{"compound": "monoclinic CdPb5Te6", "space_group": "C2/m, #12", "method": "HSE06@PBE", "calculated minimum direct energy gap [eV]": 1.253}